Simulation summary

compound & space group & system & experimental value & method & remark & result \\
\hline
α-SrSiO3 & C2/c & S substituting for O (site 4 of 5), 1 in 18 & - & GGA-PBEsol & - & substitution energy 3.27 eV \\
monoclinic ordered PtS0.5Se1.5 & Cm, no. 8 & atomically thin sheet, 1L & - & r2SCAN+D3(BJ) & - & avg. NN distance rNN 2.457 Å; geometric thickness (center to center of the outermost atoms) 2.814 Å; a-axis lattice constant 3.644 Å; length of lattice vector b 12.62 Å \\
monoclinic ordered PdTe0.5Se1.5 & Pc, no. 7 & Va_{Pd}^{0} center (next to 4 Se and 2 Te), 24-atom simulation cell, with respect to the elemental phases & - & PET-OMat-S (machine-learned potential) & - & defect formation energy 0.79 eV \\
Zn2GeO4 & I-42d & - & - & DD-PBE0 & - & median energy of optical excitations 12.82 eV \\
orthorhombic TiIr2Al8 & Immm, no. 71 & Pb_{Al} center (next to 7 Al, 3 Ir and 1 Ti), with 6.25% lead & - & r²SCAN & doubtful: the average over energy may be far from the value at the Fermi level itself, and can even change the other way & electronic density of states near the Fermi level (within about 0.4 eV) 0.239 states/eV per atom \\
LaYSeS & R3m & - & - & LDA & - & calculated bandgap energy 0.00 eV \\
monoclinic AgCrP2S6 & P2/c, no. 13 & atomically thin sheet, 2-layer slab & - & rVV10 & not the ground state & cleavage energy Ecl 0.35 J/m^2 \\
hexagonal VGe2 & P6222, no. 180 & - & - & r²SCAN & - & average volume per atom 14.4 Å³/atom \\
rhombohedral GeTe & - & Re_{Ge} center, 1/27 substitution & - & HSE & - & substitution energy 2.61 eV \\
rhombohedral InGa3Al4P8 & R3m, no. 160 & Ge_{Al} center (site 2 of 4), 1/12 substitution & - & r²SCAN & - & a-axis lattice constant 3.912 Å; c 76.32 Å; average distance from the impurity site to the 4 nearest atoms 2.413 Å; change in average atomic volume 0.110 % \\
hexagonal Sc6ZnBi2 & P-62m, no. 189 & - & - & SevenNet-l3i5 (machine-learned potential) & - & c44 29.32 GPa; ν_VRH 0.336; longitudinal wave speed cL in a polycrystal 3.898 km s⁻¹; transverse sound velocity vt of the polycrystalline aggregate 1.936 km s⁻¹; Debye characteristic temperature from elastic data 224.6 K \\
Au3Ge2 & P-1 & (010) surface, 10.5 Å film & - & GGA-PBEsol & - & surface energy σ 0.61 J/m^2 \\
monoclinic Mn2Pd6Ag(100) surface & C2/m, no. 12 & 12.3 Å thick layer & - & PET-OMat-S (machine-learned potential) & not the ground state & surface energy σ 1.57 J/m^2 \\
tetragonal LaSc2Ga2 & I4/mmm, no. 139 & Va_{Sc}^{0} center, supercell of 25 atoms & - & r²SCAN & - & electronic density of states near the Fermi level (within about 0.4 eV) 0.933 states/eV per atom \\
hexagonal Mg3Rh2NiIn3 & P-62m, no. 189 & In_{Mg}^{0} center, 27-atom simulation cell, with respect to the elemental phases & - & SOGGA & doubtful: it includes the strain energy of another functional's geometry & defect formation energy 0.09 eV \\
tetragonal Ag2HgGeTe4 & I-4, no. 82 & Va_{Ag}^{0} center (site 2 of 2), 32-atom simulation cell, with respect to the elemental phases & - & optB88-vdW & doubtful: it includes the strain energy of another functional's geometry & defect formation energy 0.34 eV \\
orthorhombic MgSnO2 & Pmm2, no. 25 & atomically thin sheet, 2-layer slab & - & SCAN+rVV10 & - & cleavage energy Ecl 0.37 J/m^2 \\
A15 Cr3Pt & Pm-3n, no. 223 & - & - & LDA & - & electronic density of states near the Fermi level (within about 0.4 eV) 1.398 states/eV per atom \\
orthorhombic TaMoS3Te & Imm2, no. 44 & Mo_{Te}^{0} center, 24-atom simulation cell, with respect to the elemental phases & - & r²SCAN & doubtful: it includes the strain energy of another functional's geometry & defect formation energy 2.35 eV \\
MgCu6Si2 & P4/mmm & - & - & rMS-RPBEl & - & electronic density of states near the Fermi level (within about 0.4 eV) 0.287 states/eV per atom \\
trigonal MgAcReO6(11-20) surface & P312, no. 149 & 7.9 Å thick layer & - & r²SCAN & - & electron affinity χ 5.21 eV \\
trigonal SnSi3C2Ge2(11-20) surface & P3m1, no. 156 & 9.0 Å thick layer & - & r²SCAN & - & electron affinity χ 4.66 eV \\
CeSn3S8 & Pm-3m & - & - & MS1 & - & electronic density of states near the Fermi level (within about 0.4 eV) 0.768 states/eV per atom \\
monoclinic PdAu2Al6 & C2/m, no. 12 & Va_{Au}^{0} center, supercell of 45 atoms & - & GAM & - & electronic density of states near the Fermi level (within about 0.4 eV) 0.325 states/eV per atom \\
HfZr3C2 & P-3m1 & P substituting for C (next to 6 Zr), 1 in 12 & - & SG4 & doubtful: the average over energy may be far from the value at the Fermi level itself, and can even change the other way & electronic density of states near the Fermi level (within about 0.4 eV) 0.815 states/eV per atom \\
rhombohedral ordered Cd0.5Hg0.5S(10-10) surface & R-3m, no. 166 & 7.1 Å thick layer & - & PBEsol+D3(BJ) & doubtful: it includes the strain energy of another functional's geometry & surface energy σ 0.41 J/m^2 \\
orthorhombic Ba3SrNi2O8 & Amm2, no. 38 & - & - & PET-OMat-S (machine-learned potential) & - & G_VRH 40.73 GPa; Hill-averaged Young's modulus 105.2 GPa; maximum phonon frequency at Γ (simulation cell) 433.7 cm-1; ΔH_mix relative to Ba2NiO4 (I4/mmm) and Sr2NiO4 (I4/mmm) 9.559 meV atom⁻¹; ν_VRH 0.291; longitudinal wave speed cL in a polycrystal 4.849 km s⁻¹ \\
orthorhombic NaLaHf2O6 & Imm2, no. 44 & Sb_{Hf} center, 1/8 substitution & - & GGA-PBEsol & - & calculated largest gap near EF 2.492 eV; calculated electronic gap between occupied and empty levels 0.000 eV \\
2H-CuAlO2 & P63/mmc, no. 194 & S_{O} center, 1/16 substitution & - & B1WC & - & calculated largest gap near EF 3.327 eV; calculated electronic gap between occupied and empty levels 3.327 eV \\
orthorhombic Rh2Ir5Pt & C222, no. 21 & - & - & r²SCAN & - & electronic density of states near the Fermi level (within about 0.4 eV) 1.039 states/eV per atom; G_VRH 201.6 GPa; Hill-averaged Young's modulus 505.6 GPa; ΔH_mix relative to RhPt3 (I4/mmm) and RhIr3 (I4/mmm) 14.53 meV atom⁻¹; ν_VRH 0.254; longitudinal wave speed cL in a polycrystal 5.539 km s⁻¹ \\
hexagonal Ca2RhAl3 & P63/mmc, no. 194 & - & - & PET-OMat-S (machine-learned potential) & without LO-TO splitting & top zone-centre optical mode 356 cm-1 \\
corundum-type V2O3(11-20) surface & - & 7.2 Å thick layer & bulk V2O3 (phase not stated): band gap 0.6 eV (approximate, insulating phase below about 150 K) & HSE & doubtful: the result may owe much to the strain of another method's geometry & calculated bandgap energy 1.00 eV \\